crystal & case & theory & remark & result \\
\hline
gaseous CoF(CO)2 & name: dicarbonylfluorocobalt & binary-encounter-Bethe (BEB) theory on G0W0 levels//ωB97X-D3(BJ) & not checked against measurements & maximum total EI cross section 11.0 Å²; electron energy at the peak of the ionisation cross section 108 eV \\
gaseous Mo(allyl)(CO)2 & name: (allyl)dicarbonylmolybdenum & binary-encounter-Bethe (BEB) theory on G0W0 levels//ωB97X-D3(BJ) & not checked against measurements; a ground state's spin is unsure & maximum total EI cross section 21.5 Å²; electron energy at the peak of the ionisation cross section 74 eV \\
gaseous CFI & name: fluoroiodomethylene & binary-encounter-Bethe (BEB) theory on G0W0 levels//ωB97X-D3(BJ) & this method missed its lab check & maximum total EI cross section 8.03 Å² \\
gaseous Ta(NtBu)(OH)3 & name: (tert-butylimido)trihydroxotantalum & binary-encounter-Bethe (BEB) theory on G0W0 levels//ωB97X-D3(BJ) & not checked against measurements & maximum total EI cross section 24.8 Å²; electron energy at the peak of the ionisation cross section 78 eV \\
gaseous SbCl2(NEt2) & name: dichloro(diethylamido)antimony & binary-encounter-Bethe (BEB) theory on G0W0 levels//ωB97X-D3(BJ) & this method missed its lab check & maximum total EI cross section 25.5 Å² \\
gaseous Mo(CO)5(N2) & name: pentacarbonyl(dinitrogen)molybdenum & binary-encounter-Bethe (BEB) theory on G0W0 levels//ωB97X-D3(BJ) & not checked against measurements & maximum total EI cross section 23.9 Å²; electron energy at the peak of the ionisation cross section 87 eV \\
gaseous Ga(SH)3 & name: tris(sulfanyl)gallium & binary-encounter-Bethe (BEB) theory on G0W0 levels//ωB97X-D3(BJ) & this method missed its lab check & maximum total EI cross section 15.3 Å² \\
gaseous SiH3(vinyl) & name: vinylsilane & binary-encounter-Bethe (BEB) theory on G0W0 levels//ωB97X-D3(BJ) & this method missed its lab check & maximum total EI cross section 9.68 Å² \\
gaseous NCO & name: the neutral radical of the isocyanato ligand & binary-encounter-Bethe (BEB) theory on G0W0 levels//ωB97X-D3(BJ) & this method missed its lab check & maximum total EI cross section 4.41 Å² \\
gaseous GaH2(NMe3) & name: dihydrido(trimethylamine)gallium & binary-encounter-Bethe (BEB) theory on G0W0 levels//ωB97X-D3(BJ) & this method missed its lab check & maximum total EI cross section 15.7 Å² \\
gaseous SiFClBr & name: bromochlorofluorosilyl radical & binary-encounter-Bethe (BEB) theory on Hartree-Fock orbitals with an ωB97M-V threshold & this method missed its lab check & maximum total EI cross section 10.1 Å² \\
gaseous Mo(NtBu)Me & name: (tert-butylimido)(methyl)molybdenum & binary-encounter-Bethe (BEB) theory on G0W0 levels//ωB97X-D3(BJ) & not checked against measurements & maximum total EI cross section 24.0 Å²; electron energy at the peak of the ionisation cross section 70 eV \\
gaseous C2F5CN & name: pentafluoropropionitrile & binary-encounter-Bethe (BEB) theory on G0W0 levels//ωB97X-D3(BJ) & this method missed its lab check & maximum total EI cross section 11.2 Å² \\
gaseous In(OH) & name: hydroxoindium & binary-encounter-Bethe (BEB) theory on Hartree-Fock orbitals with an ωB97M-V threshold & this method missed its lab check & maximum total EI cross section 6.04 Å² \\
gaseous YF3 & name: yttrium trifluoride & binary-encounter-Bethe (BEB) theory on G0W0 levels//ωB97X-D3(BJ) & not checked against measurements & maximum total EI cross section 7.66 Å²; electron energy at the peak of the ionisation cross section 108 eV \\
gaseous GaMe2(CH2SiMe3) & name: dimethyl(trimethylsilylmethyl)gallium & binary-encounter-Bethe (BEB) theory on Hartree-Fock orbitals with an ωB97M-V threshold & this method missed its lab check & maximum total EI cross section 23.5 Å² \\
gaseous GaMe3(PH3) & name: trimethyl(phosphine)gallium & binary-encounter-Bethe (BEB) theory on G0W0 levels//ωB97X-D3(BJ) & this method missed its lab check & maximum total EI cross section 18.6 Å² \\
gaseous Zr(OtBu)3 & name: tris(tert-butoxo)zirconium & binary-encounter-Bethe (BEB) theory on G0W0 levels//ωB97X-D3(BJ) & not checked against measurements & maximum total EI cross section 46.3 Å²; electron energy at the peak of the ionisation cross section 74 eV \\
gaseous [LiH]2 & name: lithium hydride dimer & binary-encounter-Bethe (BEB) theory on G0W0 levels//ωB97X-D3(BJ) & this method missed its lab check & maximum total EI cross section 5.72 Å² \\
gaseous Ge(allyl)Cl3 & name: (allyl)trichlorogermane & binary-encounter-Bethe (BEB) theory on G0W0 levels//ωB97X-D3(BJ) & this method missed its lab check & maximum total EI cross section 20.9 Å² \\
gaseous PMe2(NiPr2) & name: (diisopropylamino)dimethylphosphine & binary-encounter-Bethe (BEB) theory on Hartree-Fock orbitals with an ωB97M-V threshold & this method missed its lab check & maximum total EI cross section 27.5 Å² \\
gaseous Ti(OtBu)4 & name: tetrakis(tert-butoxo)titanium & binary-encounter-Bethe (BEB) theory on Hartree-Fock orbitals with an ωB97M-V threshold & not checked against measurements & maximum total EI cross section 49.6 Å²; electron energy at the peak of the ionisation cross section 81 eV \\
gaseous Ga(NHMe)3 & name: tris(methylamido)gallium & binary-encounter-Bethe (BEB) theory on Hartree-Fock orbitals with an ωB97M-V threshold & this method missed its lab check & maximum total EI cross section 18.6 Å² \\
gaseous HfCl(OMe)2 & name: chlorodimethoxohafnium & binary-encounter-Bethe (BEB) theory on G0W0 levels//ωB97X-D3(BJ) & not checked against measurements & maximum total EI cross section 18.0 Å²; electron energy at the peak of the ionisation cross section 74 eV \\